First-principles data

We ran DFT (PBEsol) on cleavage through a sheet of Sb on Fe sites in the (110) plane of iron in Im-3m (Γ_Sb = 4.55 nm⁻² (1 per 4 primitive 2D cells), cell charge q = 0, cleavage between atomic planes spaced by 1.97 Å, pre-cleavage state with Sb in the host) and found that its Bader charge of Sb is 0.10 e, its shortest Sb-Fe distance is 2.415 Å, its magnetic moment of Sb is 0.09 μB and its expansion normal to the sheet is 0.22 Å.

When Sb adatom on a free-standing 1H-MoS2 monolayer with two neighbouring V_S2 column vacancies, top and bottom S missing in each (where the adatom comes to rest) is calculated with r2SCAN+rVV10, the Bader charge of Sb is 0.15 e, the Hirshfeld moment of Sb is 0.23 μB, the net spin moment is 1 μB and the shortest Sb-Mo distance is 2.71 Å.

We ran r2SCAN (VASP) on Sb on P's site at the intrinsic stacking fault on (111) in GaP in F-43m (charge 0) and found that its Bader charge of Sb (on the site nearest the fault plane) is -0.4 e, its shortest Sb-Ga distance (on the site nearest the fault plane) is 2.560 Å, its displacement of Sb off its site (on the site nearest the fault plane) is 0.01 Å, its Bader charge of Sb (far from the fault) is -0.4 e, its shortest Sb-Ga distance (far from the fault) is 2.555 Å and its displacement of Sb off its site (far from the fault) is 0.00 Å.

When Sb dissolved interstitially in a-SiCN:H with 39% H (charge q = 0, average of all cells) is calculated with r2SCAN meta-GGA (remark: the glass is a bond-switching model; charge or spin leaves the guest in some cells), the Bader charge of Sb (at the transition state of migration) is 0.22 e, the net spin moment (at the transition state of migration) is 1 μB, the distance from Sb to its nearest atom (at the transition state of migration) is 1.80 Å and the strain energy of the glass (at the transition state of migration) is 3.73 eV.

When amorphous Zr61Ni39 with one added Sb atom (relaxed from the largest voids, site-averaged) is calculated with r2SCAN meta-GGA (remark: a learned potential made the glass), the Bader charge of Sb (at rest) is -1.47 e, the Bader volume of Sb (at rest) is 28.0 Å³, the magnetic moment of Sb (at rest) is 0.0 μB and the distance from Sb to its nearest atom (at rest) is 2.70 Å.

We ran r2SCAN meta-GGA on Sb on B's site at the coherent twin boundary on (111) in boron nitride in F-43m (rotation twin, q = 0) and found that its Bader charge of Sb (on the site nearest the fault plane) is 1.88 e, its distance from Sb to its nearest atom (on the site nearest the fault plane) is 1.938 Å, its Bader charge of Sb (far from the fault) is 1.92 e, its distance from Sb to its nearest atom (far from the fault) is 1.925 Å and its relaxation volume (far from the fault) is 18.3 Å³.

We ran r2SCAN meta-GGA on Sb on Si's site at the stacking fault on (110) in WSi2 in I4/mmm (with a shift of 1/4[1-11]) and found that its Bader charge of Sb (on the site nearest the fault plane) is -0.05 e, its distance from Sb to its nearest atom (on the site nearest the fault plane) is 2.645 Å, its Bader charge of Sb (far from the fault) is -0.04 e, its distance from Sb to its nearest atom (far from the fault) is 2.638 Å and its relaxation volume (far from the fault) is 9.5 Å³.

We ran r2SCAN (VASP) on Sb on Ga's site at the extrinsic stacking fault on (111) in gallium arsenide in F-43m (defect charge of 0) and found that its Bader charge of Sb (on the site nearest the fault plane) is 0.6 e, its shortest Sb-As distance (on the site nearest the fault plane) is 2.722 Å, its displacement of Sb off its site (on the site nearest the fault plane) is 0.09 Å, its Bader charge of Sb (far from the fault) is 0.6 e, its shortest Sb-As distance (far from the fault) is 2.737 Å and its displacement of Sb off its site (far from the fault) is 0.04 Å.

When an extra Sb atom in amorphous SiO2 (charge 0, mean over cells' lowest sites) is calculated with r2SCAN meta-GGA (remark: a learned potential made the glass), the Bader charge of Sb is 0.42 e and the net spin moment is 2 μB.

We ran r2SCAN meta-GGA on Sb on O's site at the I2 stacking fault on (0001) in ZnO in P63mc (charge -1) and found that its Bader charge of Sb (on the site nearest the fault plane) is -0.62 e, its distance from Sb to its nearest atom (on the site nearest the fault plane) is 2.43 Å, its Bader charge of Sb (far from the fault) is -0.66 e and its distance from Sb to its nearest atom (far from the fault) is 2.434 Å.

We ran r2SCAN meta-GGA on amorphous Al2O3 with one added Sb atom (charge q = +1, average of all cells) (remark: a learned potential made the glass) and found that its Bader charge of Sb (at the transition state of migration) is 0.61 e, its net spin moment (at the transition state of migration) is 0 μB, its distance from Sb to its nearest atom (at the transition state of migration) is 2.06 Å and its strain energy of the glass (at the transition state of migration) is 6.24 eV.

When one excess Sb atom in methyl-terminated silicate glass (SiCOH) having 2 methyl groups per 3 Si atoms (charge q = 0, average of all cells) is calculated with r2SCAN meta-GGA (remark: the glass is a bond-switching model), the Bader charge of Sb (at the transition state of migration) is 0.11 e, the net spin moment (at the transition state of migration) is 1 μB, the distance from Sb to its nearest atom (at the transition state of migration) is 2.42 Å and the strain energy of the glass (at the transition state of migration) is 1.41 eV.

We ran r2SCAN meta-GGA on amorphous Si2N2O with one added Sb atom (charge state -1, averaged over the lowest-energy site in each cell) (remark: a learned potential made the glass; the guest binds to a flaw of the glass in some cells) and found that its Bader charge of Sb is 0.12 e and its net spin moment is 0 μB.

When Sb on Ge's site at the intrinsic stacking fault on (111) in germanium in Fd-3m (net charge 0, dopant plus its carrier, as at high doping levels) is calculated with r2SCAN (VASP), the Bader charge of Sb (on the site nearest the fault plane) is 0.0 e, the shortest Sb-Ge distance (on the site nearest the fault plane) is 2.638 Å, the displacement of Sb off its site (on the site nearest the fault plane) is 0.00 Å, the Bader charge of Sb (far from the fault) is 0.0 e, the shortest Sb-Ge distance (far from the fault) is 2.635 Å and the displacement of Sb off its site (far from the fault) is 0.00 Å.

We ran r2SCAN+rVV10 on one Sb atom on free-standing monolayer 1T-ZrS2 with one S vacancy in the upper face (where it lands from below) and found that its Bader charge of Sb is 0.63 e, its shortest Sb-S distance is 2.48 Å and its shortest Sb-Zr distance is 2.98 Å.